At the DFT (r2SCAN) level, As₅SY₆ (C2/m) ((001) biaxial strain, ε = +3%) shows an electronic density of states near the Fermi level (within about 0.4 eV) of 0.172 states/eV per atom, a strain-induced change in total energy of 20.31 meV per atom and an average of the two in-plane principal stresses (tension taken as positive) of 4.403 GPa.
According to DFT-PBEsol, In₂S₄Sc (Imma) (shear strain of +4.5% between the [100] and [001] directions) has an electronic density of states near the Fermi level (within about 0.4 eV) of 0.397 states/eV per atom, a strain-induced change in total energy of 3.639 meV per atom and a shear stress τ of 1.134 GPa.
At the DFT-PBEsol level, Co₆FePt₇ (C2/m) ((001) biaxial strain, ε = +1%) shows an electronic density of states near the Fermi level (within about 0.4 eV) of 1.129 states/eV per atom, a spin polarization near the Fermi level of -53.69 %, a largest local spin magnetic moment μ_spin of 2.934 Bohr magnetons, a strain-induced change in total energy of 3.002 meV per atom and an average of the two in-plane principal stresses (tension taken as positive) of 3.728 GPa.
At the WC level, CCoSc (P4₂/mmc) (ferromagnetic (001) planes stacked antiferromagnetically) shows an electronic density of states near the Fermi level (within about 0.4 eV) of 0.675 states/eV per atom.
At the DFT (r2SCAN) level, ordered Nb₂MoSi₁.₅Ge₀.₅ (Imma) shows an electronic density of states near the Fermi level (within about 0.4 eV) of 0.584 states/eV per atom and an energy per atom referenced to the Amm2 atomic arrangement of 2.307 meV per atom.
At the WC level, Co₃GeHf₂ (P6₃/mmc) shows an electronic density of states near the Fermi level (within about 0.4 eV) of 0.898 states/eV per atom.
According to DFT-PBEsol, PbCd2Te3 (C2/c) has an electronic density of states near the Fermi level (within about 0.4 eV) of 0.195 states/eV per atom.
At the DFT-PBEsol level, Ag₄Cu₁₀NiPt (Pm) (uniaxial [001] strain of -1.5%) shows an electronic density of states near the Fermi level (within about 0.4 eV) of 0.397 states/eV per atom, a strain-induced change in total energy of 1.756 meV per atom and a σ (uniaxial, tension positive) of -2.885 GPa.
According to DFT-PBEsol, Ir₅Ru₇ (P3m1) has an electronic density of states near the Fermi level (within about 0.4 eV) of 0.856 states/eV per atom.
According to DFT-PBEsol, CoIn4Ni8 (C2/m) (on the lattice of CoPd4Ni8) has an electronic density of states near the Fermi level (within about 0.4 eV) of 0.902 states/eV per atom, a spin polarization near the Fermi level of -23.87 % and a largest local spin magnetic moment μ_spin of 1.244 Bohr magnetons.
At the DFT (r2SCAN) level, AlIr₆Zn₅ (Immm) (uniaxial [100] strain of +1%) shows an electronic density of states near the Fermi level (within about 0.4 eV) of 0.659 states/eV per atom, a strain-induced change in total energy of 1.171 meV per atom and a σ (uniaxial, tension positive) of 2.813 GPa.
According to hybrid DFT (HSE06), ordered NiAl₀.₅In₀.₅ (Pmma) (shear strain of +3.6% between the [010] and [100] directions) has an electronic density of states near the Fermi level (within about 0.4 eV) of 0.324 states/eV per atom, a strain-induced change in total energy of 2.978 meV per atom and a shear stress τ of 1.704 GPa.